First-principles data

CrLaGe$_3$ (space group P6$_3$/mmc, No. 194) ((0001) biaxial strain, ε = -2%) was studied in PBEsol, where its ε$_⊥$ (normal to the (0001) plane) equals 1.099 %.